Simulation summary

boron monoselenide (R3m, rhombohedral); r²SCAN+rVV10; average electron effective mass 0.37 m_0
La2AgSnSe5 (Cmc21); r²SCAN+rVV10; nearest-neighbour bond length d(Ag–Se) 2.53 Å; nearest-neighbour bond length d(Sn–Se) 2.71 Å; nearest-neighbour bond length d(La–Se) 3.06 Å